Computed values

Crystal & Space group & System & Functional & Remark & Result \\
\hline
antiparallel-oriented AlSe-on-PtSe$_{2}$ heterobilayer (GaSe-type AlSe), AbC-BaaB & - & stacking notation starts at the bottom, capitals mark anions, common in-plane lattice imposed on the layers & rev-vdW-DF2 & not checked against measurements & valence-band maximum (VBM) vs. vacuum above the slab -5.515 eV; conduction-band minimum (CBM) measured from the upper-surface vacuum level -4.356 eV \\
gaseous AlHI2 & - & name: hydridodiiodoaluminium & binary-encounter-Bethe (BEB) theory on G0W0 levels//ωB97X-D3(BJ) & not checked against measurements & total cross section for ionization by electron impact at 70 eV 14.1 Å²; total cross section for ionization by electron impact at 100 eV 12.7 Å²; total cross section for ionization by electron impact at 200 eV 9.08 Å²; total cross section for ionization by electron impact at 500 eV 4.91 Å²; total cross section for ionization by electron impact at 1000 eV 2.88 Å² \\
non-crystalline Ga-Zn oxide of metal composition Ga:Zn = 1:5 & - & metal atom (of those within 4 Å) whose 1s level changes most at an O vacancy (charge +2) & LAK ΔSCF on r²SCAN geometries & not checked against measurements; a learned potential made the glass; some sites include a lasting rearrangement of the glass & 1-sigma scatter of the Ga 2p core-electron binding energy shift (ΔCEBE) across 4 sites where the atom concerned is gallium 0.29 eV; 1-sigma scatter of the Zn 2p core-electron binding energy shift (ΔCEBE) across 25 sites where the atom concerned is zinc 0.40 eV \\
aqueous PAA/HF oxidation of the Si-H bond, with Si(SiH$_{3}$)$_{2}$(OH)-H as a cluster model of silicon & - & microsolvated with 3 more H2O, 1 mol/L etchant, pre-formed etchant complex, alternative route, oxidation in a single step & ωB97M-V/C-PCM//B3LYP-D4 & this method missed its lab check; probably too high, as this functional overestimates saddles with a long O-O bond & Gibbs free energy barrier at 25 °C (largest rise from the reactants or any preceding minimum) 139.1 kJ mol⁻¹ \\
the aqueous oxidation of the Si-B bond of SiH2(OH)-BH3⁻ (a cluster model of boron-doped silicon) by H2O2 with HCl & - & 3 further explicit waters, etchant at 1 mol/L, its parts already together, one-step oxidation & r²SCAN-D4/SMD//B3LYP-D4 & this method missed its lab check; another of the molecules may react from a side branch more easily; a lower path may exist & effective activation Gibbs energy at 25 °C (maximum rise above the lowest preceding minimum, reactants and off-path minima included) 69.7 kJ mol⁻¹; per-bond log10 TST rate (rate in s⁻¹) for 1 M preassociated etchant at T = 25 °C 0.6 \\
monoclinic HfO2(001) on amorphous SiO2 & - & O vacancy (charge 0; 4.9 Å into the amorphous SiO2 from the interface; nearest its centre are Si at 1.3 Å, Si at 1.4 Å and O at 2.2 Å) in a stack & PBEsol on HSE06 geometries & atoms' shifts narrowly missed their lab check; one small model of the interface & initial-state O 1s BE with the defect minus that without it, for one atom 2.7 Å from the defect center -0.05 eV; initial-state O 1s BE with the defect minus that without it, for one atom 3.2 Å from the defect center -0.05 eV; initial-state O 1s BE with the defect minus that without it, for one atom 3.4 Å from the defect center 0.06 eV; initial-state Si 2p BE with the defect minus that without it, for one atom 3.4 Å from the defect center 0.06 eV; initial-state Si 2p BE with the defect minus that without it, for one atom 3.5 Å from the defect center 0.06 eV; initial-state O 1s BE with the defect minus that without it, for one atom 3.7 Å from the defect center -0.10 eV \\
OH-terminated α-cristobalite SiO$_{2}$(101) with 4.9 single Si-OH groups per nm² & - & band of the Si-O stretch of O bonded to Ru and Si (mixed with the Si-O stretch of OH bonded to Si; one mode per cell) at the reacting site after the step O-Ru(C5H5)* + HCOOH → O-Ru(O2CH)* + CpH (earlier: RuCp2 binds at O-H and loses Cp as CpH), A$_{cell}$ = 1.6 nm² & r²SCAN+rVV10 & such values missed their lab check in r2SCAN+rVV10; the product may have lower forms & vibrational frequency in the harmonic approximation 955 cm⁻¹; harmonic vibrational frequency upon H-to-D isotopic substitution 950 cm⁻¹ \\
orthorhombic IrSi & No. 62 & substrate-free layer, 1.25 nm thick, parallel to the (101) plane, 18 atomic planes, both surfaces ending in Ir 0.21 Å above the adjacent Si plane as cut & RPBE on rescaled r²SCAN geometries & functionals differ widely on its moments & maximum atomic magnetic moment 0.00 μ_B \\
WN & Pm-3m & Zr on W's site, rich limits set by the pure elements or spontaneous vacancies, ignoring other compounds & RPBE on r²SCAN geometries & not checked against measurements & Zr impurity formation energy in the W-rich limit, referenced to bulk Zr -0.80 eV; Zr impurity formation energy in the N-rich limit, referenced to bulk Zr -1.28 eV \\
amorphous Al2O3 on amorphous InGa3Zn2O8 & - & Zn atom (bonded to 3 O at 1.82 to 1.99 Å; 2.8 Å from the defect's centre; 0.2 Å into the amorphous InGa3Zn2O8 from the interface) at an O vacancy (charge +2; 0.2 Å into the amorphous InGa3Zn2O8 from the interface) in a stack & r²SCAN ΔSCF on HSE06 geometries & atoms' shifts narrowly missed their lab check; one small model of the interface; includes a wider rearrangement of the stack & Zn 2p binding energy shift relative to the average inside the defect-free amorphous InGa$_{3}$Zn$_{2}$O$_{8}$ 1.85 eV \\
the reaction Ru(dmbd)(CO)3* → Ru(CO)3* + dmbd* on Al-terminated RuAl(100) precovered with 14.9 Al per nm² & - & 1.61 nm² cell, dmbd: 2,3-dimethylbutadiene & r²SCAN+rVV10//rev-vdW-DF2 & the same calculation in rev-vdW-DF2 missed its lab check on clean surfaces' barriers; the surface itself rearranges; an adsorbed state may be short-lived; the barrier may be far too high, as the path may not begin at the reactant's lowest pose; the layer is metastable; only an estimate, as no saddle converged; further bonds break past the saddle & activation energy from the adsorbed reactant 1.62 eV \\
interstitial Cl near the interface of HfO2/SiO2 on Si(001) (model 2) & - & 1.7 Å into the amorphous SiO2 from interface 4, the lower (001) face of Si against SiO2, bonded to 1 Si at charge +1, bonded to 1 Hf + 1 Si at charge -1, Fermi level at the VBM of Si, against Cl2 molecules & HSE06 & one site in one model; its rebonding leaves an atom further out short of a bond; not converged with the cell's size; not checked against measurements & defect formation energy in charge state +1 -0.87 eV \\